Computed values

hexagonal InN, O_N defect, 1 of 18 replaced; SevenNet-0 (machine-learned potential); substitution energy -2.58 eV
B1 SrSe, As_Se defect, 1 of 16 replaced; DFT (LDA); substitution energy 3.08 eV
Al5As4Sb (I-4), Sn substituting for Sb, 1 in 4; DFT-PBEsol (remark: doubtful: it includes the strain energy of another functional's geometry); substitution energy 1.54 eV
CrSiTe₃, Ag_Cr defect in a sheet, 1 of 6 replaced; DFT-PBEsol (remark: doubtful); substitution energy 0.92 eV
CuAu-I GaAlAs₂, Se_As defect, 1 of 16 replaced; DFT (LDA) (remark: doubtful: it includes the strain energy of another functional's geometry); substitution energy 0.45 eV
rhombohedral Ge₃Si (R3m), Sb_Ge defect (next to 1 Ge and 3 Si), 1 of 21 replaced; rSCAN (remark: doubtful: it includes the strain energy of another functional's geometry); substitution energy 1.07 eV
orthorhombic GaAlNP (Pmm2), Si_P defect, 1 of 8 replaced; MACE-MPA-0 (machine-learned potential) (remark: doubtful: it relaxed to a cell whose proportions differ from the given one's by over 8%); substitution energy 1.59 eV
orthorhombic Cu₂S (Cmcm), As_S defect, 1 of 8 replaced; DFT (LDA) (remark: doubtful: it includes the strain energy of another functional's geometry); substitution energy 1.27 eV
Pd2Al3 (C2/m), Au substituting for Pd, under -1.5% of biaxial strain in the (11-20) plane, 1 in 12; revPBE (remark: doubtful: it includes the strain energy of another functional's geometry); substitution energy 0.90 eV
triclinic Pb₂SeTe (P1̄), As_Se defect, 1 of 8 replaced; r²SCAN+rVV10 (remark: doubtful: it includes the strain energy of another functional's geometry); substitution energy 1.68 eV
triclinic CdHg₅Te₆ (P1), Al_Hg defect (site 2 of 5), 1 of 10 replaced; PET-OMat-S (machine-learned potential); substitution energy -0.39 eV
tetragonal Rb₂BrI (P4/mmm), Se_I defect, 1 of 8 replaced; DFT-PBEsol; substitution energy 2.74 eV
cubic Zr₄Co₇Ge₆ (Im3̄m), Ti_Zr defect, 1 of 8 replaced; PET-OMat-S (machine-learned potential); substitution energy 0.51 eV
B2 RuAl, Cd_Al defect, 1 of 16 replaced; SevenNet-l3i5 (machine-learned potential); substitution energy 3.14 eV
rhombohedral In₃GaP₂As₂ (R3m), Se_As defect (next to 3 Ga and 1 In), 1 of 8 replaced; DFT (LDA) (remark: doubtful: it includes the strain energy of another functional's geometry); substitution energy 0.11 eV
orthorhombic NaGe₃P₃ (Pmc2₁), Si_P defect (site 1 of 3), 1 of 12 replaced; DFT-PBEsol (remark: doubtful: it includes the strain energy of another functional's geometry); substitution energy 1.29 eV